* AsSbSTe<sub>2</sub> (R3m, no. 160): SevenNet-0+D3(BJ) (machine-learned potential) bulk modulus 39 GPa
* niobium(V) fluoride (I4/m, no. 87), same cell size and shape as BiF<sub>5</sub>: PET-OMat-S+D3(BJ) (machine-learned potential) bulk modulus 15 GPa
* sodium tetrahydroaluminate (I-4m2, no. 119): MACE-MPA-0 (machine-learned potential) bulk modulus 27 GPa
* ordered AlP<sub>0.2</sub>As<sub>0.4</sub>Sb<sub>0.4</sub> (Cm, no. 8): PET-MAD-S 1.6 (machine-learned potential) bulk modulus 62 GPa